First-principles data

one Se atom on suspended graphene with a hexavacancy whose 6 rim carbons are each passivated by one H was studied in r2SCAN+rVV10 (remark: r2SCAN+rVV10 missed the one such barrier measured), where its energy relative to the free atom (at the transition state for passing through) equals 0.28 eV.